When MgHg2 in C2/m is calculated with DFT-PBEsol, the unit-cell edge length a is 11.37 Å, the lattice constant b is 3.301 Å, the cell length c is 7.049 Å, the volumetric mass density is 11.18 g/cc, the mean nearest-neighbor separation is 2.954 Å and the β angle of the conventional unit cell is 107.2 deg. We ran DFT-PBE on HfTiGe2Si2 in C2 and found that its unit-cell edge length a is 5.059 Å, its lattice constant b is 8.645 Å, its cell length c is 5.114 Å, its volumetric mass density is 7.304 g/cc, its mean nearest-neighbor separation is 2.646 Å and its β angle of the conventional unit cell is 119.6 deg.